First-principles data

Formula; Case; Method; Remark; Result
Br in place of one Si atom 0.3 Å below the Ni/Si-terminated NiSi(111) surface; axes b < a < c, Br relaxes off the site; rev-vdW-DF2; -; "Br height above the topmost atoms of the clean surface 1.03 Å; Br off-centering distance 1.41 Å; r(Br–nearest Ni) 2.37 Å; net Bader charge of Br -0.38 e; maximum host-atom displacement 0.18 Å"
Br_Pt defect 4.0 Å beneath the Si-terminated (011) surface of PtSi; b < a < c setting; rev-vdW-DF2; metastable, as a structure with a displaced host atom lies over 1 eV lower; "Br height above the topmost atoms of the clean surface -4.20 Å; Br off-centering distance 0.65 Å; r(Br–nearest Si) 2.44 Å; r(Br–nearest Pt) 2.68 Å; net Bader charge of Br -0.55 e; maximum host-atom displacement 0.46 Å"
Br_Ta defect 4.0 Å beneath the Al-terminated (110) surface of Al3Ta; Br moves off-site on relaxation; rev-vdW-DF2; -; "Br height above the topmost atoms of the clean surface -3.74 Å; Br off-centering distance 0.85 Å; r(Br–nearest Al) 2.50 Å; net Bader charge of Br -1.24 e; maximum host-atom displacement 0.33 Å"
substitutional Br impurity at a lattice site 4.1 Å beneath the (111) surface of Cu; -; rev-vdW-DF2; -; "Br height above the topmost atoms of the clean surface -4.11 Å; Br off-centering distance 0.03 Å; r(Br–nearest Cu) 2.61 Å; net Bader charge of Br -0.38 e; maximum host-atom displacement 0.19 Å"
substitutional Br on one Si site 4.4 Å below the Si-terminated (112) surface of tetragonal WSi2; -; rev-vdW-DF2; -; "Br height above the topmost atoms of the clean surface -4.32 Å; Br off-centering distance 0.09 Å; r(Br–nearest W) 2.55 Å; r(Br–nearest Si) 2.73 Å; net Bader charge of Br -0.52 e; maximum host-atom displacement 0.30 Å"
Br occupying a single Al vacancy 2.7 Å below the γ-TiAl(110) surface with Al termination; 4-atom cell indexing; rev-vdW-DF2; -; "Br height above the topmost atoms of the clean surface -2.75 Å; Br off-centering distance 0.37 Å; r(Br–nearest Ti) 2.66 Å; r(Br–nearest Al) 2.87 Å; net Bader charge of Br -0.98 e; maximum host-atom displacement 0.14 Å"
Br-doped ferromagnetic Co(0001) (one Co site substituted, 1.9 Å below the surface); -; rev-vdW-DF2; -; "Br height above the topmost atoms of the clean surface -2.02 Å; Br off-centering distance 0.08 Å; r(Br–nearest Co) 2.48 Å; net Bader charge of Br -0.40 e; change in the slab's magnetic moment -1.4 μB; maximum host-atom displacement 0.20 Å"
CoAl(110) slab with one Br atom substituted at the Al site 2.1 Å below its Al/Co-terminated surface; -; rev-vdW-DF2; -; "Br height above the topmost atoms of the clean surface -1.82 Å; Br off-centering distance 0.30 Å; r(Br–nearest Co) 2.25 Å; net Bader charge of Br -0.41 e; maximum host-atom displacement 0.26 Å"
substitutional Br impurity at a lattice site 2.1 Å beneath the (110) surface of Mo; -; rev-vdW-DF2; -; "Br height above the topmost atoms of the clean surface -1.99 Å; Br off-centering distance 0.14 Å; r(Br–nearest Mo) 2.57 Å; net Bader charge of Br -0.61 e; maximum host-atom displacement 0.12 Å"
Br in place of one Ru atom 4.2 Å below the Ru/Si-terminated CsCl-type RuSi(110) surface; -; rev-vdW-DF2; -; "Br height above the topmost atoms of the clean surface -3.91 Å; Br off-centering distance 0.33 Å; r(Br–nearest Si) 2.63 Å; r(Br–nearest Ru) 2.65 Å; net Bader charge of Br -0.44 e; maximum host-atom displacement 0.34 Å"
Br_Ta defect 4.2 Å beneath the Si-terminated (10-12) surface of TaSi2; Br moves off-site on relaxation; rev-vdW-DF2; a host atom moved far off its site; "Br height above the topmost atoms of the clean surface -3.19 Å; Br off-centering distance 1.12 Å; r(Br–nearest Si) 2.51 Å; r(Br–nearest Ta) 2.70 Å; net Bader charge of Br -0.58 e; maximum host-atom displacement 1.41 Å"
Co/Si-terminated CoSi(100) with one Si atom 0.6 Å below the surface replaced by Br; Br moves off-site on relaxation; rev-vdW-DF2; -; "Br height above the topmost atoms of the clean surface 1.28 Å; Br off-centering distance 2.03 Å; r(Br–nearest Co) 2.42 Å; r(Br–nearest Si) 2.80 Å; net Bader charge of Br -0.41 e; maximum host-atom displacement 0.13 Å"
substitutional Br on one Si site 0.5 Å below the Si-terminated (112) surface of tetragonal MoSi2; Br moves off-site on relaxation; rev-vdW-DF2; -; "Br height above the topmost atoms of the clean surface 1.08 Å; Br off-centering distance 1.88 Å; r(Br–nearest Si) 2.40 Å; r(Br–nearest Mo) 2.73 Å; net Bader charge of Br -0.55 e; maximum host-atom displacement 0.31 Å"
substitutional Br impurity at a lattice site 2.3 Å beneath the (111) surface of Pd; -; rev-vdW-DF2; -; "Br height above the topmost atoms of the clean surface -2.04 Å; Br off-centering distance 0.22 Å; r(Br–nearest Pd) 2.69 Å; net Bader charge of Br -0.04 e; maximum host-atom displacement 0.11 Å"
Br in place of one Rh atom 5.2 Å below the Rh(110) surface; -; rev-vdW-DF2; -; "Br height above the topmost atoms of the clean surface -4.95 Å; Br off-centering distance 0.28 Å; r(Br–nearest Rh) 2.49 Å; net Bader charge of Br -0.07 e; maximum host-atom displacement 0.13 Å"